r2SCAN predicts that Ba5Ga intermetallic in P4/mmm, No. 123 has a density of 3.830 g/cm³, a mean distance to the nearest neighbour of 3.875 Å, a lattice constant a of 4.226 Å, a lattice constant c of 18.36 Å and a mean distance from the Ba site to its first shell of neighbours of 4.376 Å.

r2SCAN gives LiSbF6 in Fm-3m, No. 225 a density of 3.392 g/cm³, a mean distance to the nearest neighbour of 1.905 Å, a lattice constant a of 7.804 Å and a mean distance from the Sb site to its 6 nearest neighbours of 1.890 Å.

r2SCAN predicts that ZrPdCu intermetallic in I4mm, No. 107 has a density of 8.870 g/cm³, a mean distance to the nearest neighbour of 2.781 Å, a lattice constant a of 3.416 Å, a lattice constant c of 8.379 Å and a mean distance from the Zr site to its 10 nearest neighbours of 2.793 Å.

HSE06 predicts that Ag2Al2SSe3 in C2, No. 5 has a density of 4.680 g/cm³, a mean distance to the nearest neighbour of 2.393 Å, a lattice constant a of 12.26 Å, a lattice constant b of 5.980 Å, a lattice constant c of 5.907 Å and a β of the conventional cell of 118.0 °.

r2SCAN gives La2Ag3Cu in Cm a density of 7.902 g/cm³, a mean distance to the nearest neighbour of 2.857 Å, a lattice constant a of 10.79 Å, a lattice constant b of 4.736 Å, a lattice constant c of 7.363 Å and a β of the conventional cell of 132.0 °.

r2SCAN gives InAl3AsBi3 in R3m, No. 160 a density of 5.972 g/cm³, a mean distance to the nearest neighbour of 2.671 Å, a lattice constant a of 4.443 Å, a lattice constant c of 43.81 Å and a mean distance from the Bi site to its 4 nearest neighbours of 2.773 Å.

r2SCAN predicts that CsCuS (cesium copper sulfide) in P63/mmc, No. 194 has a density of 4.973 g/cm³, a mean distance to the nearest neighbour of 2.740 Å, a lattice constant a of 4.015 Å, a lattice constant c of 10.93 Å and a mean distance from the Cs site to its 12 nearest neighbours of 3.583 Å.

r2SCAN predicts that AgRhCuSi (silver rhodium copper silicide) in F-43m, No. 216 has a density of 9.302 g/cm³, a mean distance to the nearest neighbour of 2.598 Å, a lattice constant a of 5.999 Å and a mean distance from the Ag site to its 8 nearest neighbours of 2.598 Å.